DFT results

- clean (001) face of HfO₂ in the monoclinic phase, surface Hf atom (bonded to 4 O, and to Cl of the adsorbate; 0.8 Å below the adsorbate-free surface's top heavy atom) beside reacted Cl2 (split into Cl (on Hf) and Cl (on O)), coverage 0.95 × 10¹⁴ cm⁻²: PBEsol ΔSCF on r2SCAN+rVV10 geometries (remark: its lab check passed, but had no case like this; the surface is metastable, as it has a lower form; other products may be lower; less sure for a transition metal in a compound) Hf 4f7/2 CLS relative to the substrate component -0.03 eV